Calculated properties

barium pyroborate (Ba2B2O5) in P21/c, (100) face, O-terminated, with Ba and O beneath, from the bulk band edges / DFT (r2SCAN) / ionization potential 4.45 eV
Pd3P2S8 in P-3m1, Cl on S's site, site 2d at 1/3 2/3 0.6 / r²SCAN+rVV10 with HSE06 band edges (remark: further charges may be stable) / 300 K emission peak width (FWHM) for capture of a VBM hole by the -1 charge state 0.43 eV
BaLaCuS3(001) surface in Pnma, Ba-terminated, with S beneath, from the bulk band edges / hybrid DFT (HSE06) / electron affinity χ 1.37 eV
tetragonal garnet calcium metagermanate, aluminum atom occupying a germanium lattice site, Wyckoff position 8d at (0, 0, 0.5) / r²SCAN with HSE06 band edges (remark: further charges may be stable) / FWHM at 300 K of the luminescence from electron capture by a centre of charge 0 0.71 eV
TiRh4Ga3(112) surface in P4/mmm, TiRh4Ga3-terminated, with TiRh4Ga3 beneath / DFT (r2SCAN) / work function 4.79 eV
Sr3Sn2O7(001) surface in Cmcm, terminated by a half-occupied layer of O, with Sr3Sn2O3 beneath, from the bulk band edges / hybrid DFT (HSE06) / ionization potential 7.43 eV
SiS2 in P21/c, B on Si's site / DD-RSH-CAM / ε(+/0) − Ev 1.38 eV / Ec − ε(+/0) 3.58 eV / ε(0/−) − Ev 1.54 eV / Ec − ε(0/−) 3.41 eV
wurtzite zinc oxide, interstitial phosphorus diffusion, net charge +5 / hybrid DFT (HSE06) (remark: r2SCAN's barrier changed by +0.45 eV from the smaller supercell to the larger, so it may not be converged in the cell's size; In r2SCAN another form that isn't compact lies up to 0.2 eV below the one that the barrier counts from) / ΔEm for 3D migration 2.83 eV
SrMnGe(001) surface in P4/nmm, Sr-terminated, with Ge beneath / DFT (r2SCAN) / calculated band gap energy at the crystal face 0.11 eV
AlB2-type CrB2 in P6/mmm, (0001) surface, ending in Cr over 2 B / DFT (r2SCAN) / work function 4.96 eV; vs expt.: CrB2 (P6/mmm): work function = 3.18 eV (extrapolated to 0 K from linear high-temperature dependence)
Cu2CdSnTe0.4S3.6 in I-42m, randomly substituted solid solution / hybrid DFT (HSE06) / calculated bandgap 1.00 eV
fresnoite (Ba2TiSi2O8), antisite silicon on the titanium sublattice, in the growth environment that most promotes this defect / r²SCAN with HSE06 band edges (remark: further charges may be stable) / defect formation energy ΔHD,q (q = 0, EF = EV) 1.16 eV